HfAg [P4/nmm]
functional: B3LYP
a-axis length: 3.462 angstrom
cell length c: 6.772 angstrom